DFT results

| Crystal | Symmetry | Case | Theory | Remark | Surface energy [J/m2] |
|---|---|---|---|---|---|
| KAuCl2 | C2/m | (100) surface, 12.2 Å film | WC | doubtful: it includes the strain energy of another functional's geometry | 0.06 |
| Mg3La3Pt2Pd | P-62m | (10-10) surface, 6.6 Å film | HSEsol | doubtful: it includes the strain energy of another functional's geometry | 1.12 |
| BaAu2SiSe4 | I222 | (001) surface, 8.2 Å film | r²SCAN+rVV10 | doubtful: it includes the strain energy of another functional's geometry | 0.42 |
| (100)-oriented HfCuSi$_{2}$ surface | P4/nmm, No. 129 | 3.7 Å thin film | r²SCAN+SOC | - | 1.69 |
| (0001)-oriented Cu$_{3}$In surface | P6$_{3}$/mmc, No. 194 | 8.6 Å thin film | HSE06 hybrid DFT | doubtful: it includes the strain energy of another functional's geometry | 1.00 |
| (11$\bar{2}$0)-oriented PdAgSn$_{2}$ surface | P$\bar{3}$m1, No. 164 | 10.4 Å thin film | mBEEF | doubtful: it includes the strain energy of another functional's geometry | 0.82 |
| (100)-oriented PdCu$_{8}$ surface | I4/mmm, No. 139 | 11.5 Å thin film | GGA-PBEsol | - | 1.91 |
| (11$\bar{2}$0)-oriented Ba$_{2}$PtGa surface | R3m, No. 160 | 6.7 Å thin film | rev-vdW-DF2 | doubtful: it includes the strain energy of another functional's geometry | 0.58 |
| (11$\bar{2}$0)-oriented MgPbF$_{6}$ surface | R$\bar{3}$, No. 148 | 5.3 Å thin film | GGA-PBEsol | - | 0.55 |
| Rb2Na3Br5 | C2/m | (010) surface, 8.9 Å film | PET-OMat-S (machine-learned potential) | - | 0.19 |
| (10$\bar{1}$0)-oriented GdCuCd surface | P$\bar{6}$2m, No. 189 | 19.2 Å thin film | HSE03 | doubtful: it includes the strain energy of another functional's geometry | 1.27 |
| (001)-oriented lacunar spinel V$_{4}$GaSe$_{8}$ surface | F$\bar{4}$3m, No. 216 | 5.0 Å thin film | r2SCAN meta-GGA | - | 0.34 |
| (100)-oriented GdFe$_{2}$B$_{2}$ surface | I4/mmm, No. 139 | 5.4 Å thin film | PET-OMat-S (machine-learned potential) | - | 2.62 |
| (11$\bar{2}$0)-oriented TaMoN$_{2}$ surface | P$\bar{6}$m2, No. 187 | 5.7 Å thin film | HSE06 hybrid DFT | doubtful: it includes the strain energy of another functional's geometry | 2.56 |
| YRh2Zn2 | P4/mbm | (100) surface, 10.8 Å film | HSE06 hybrid DFT | doubtful: it includes the strain energy of another functional's geometry | 1.79 |
| (110)-oriented Ta$_{4}$WMo surface | P4/mmm, No. 123 | 9.1 Å thin film | N12 | doubtful: it includes the strain energy of another functional's geometry | 2.91 |